When hexagonal BaPdP (No. 187) is calculated with DFT-PBEsol (remark: without LO-TO splitting), the highest-frequency Γ mode without LO–TO splitting is 293 cm^-1. When L12 PdCu₃ (under 1.5 GPa) is calculated with PET-MAD-S 1.6 (machine-learned potential) (remark: without LO-TO splitting), the highest-frequency Γ mode without LO–TO splitting is 244 cm^-1. We ran DFT-r2SCAN on tetragonal FePt₂Ni (No. 123) (+0.5% (001) biaxial strain) (remark: without LO-TO splitting) and found that its highest-frequency Γ mode without LO–TO splitting is 229 cm^-1. We ran DFT-r2SCAN on trigonal GaAl₇As₈ (No. 156) (remark: without LO-TO splitting) and found that its highest-frequency Γ mode without LO–TO splitting is 394 cm^-1.